Within PBEsol, LaZnGa2AlP4O in #186 is found to have a shear modulus of 52 GPa and a Young's modulus of 130 GPa.
Within r²SCAN, the (111) facet of Ca6CBi2 in #225 is found to have a surface energy of 0.68 J/m².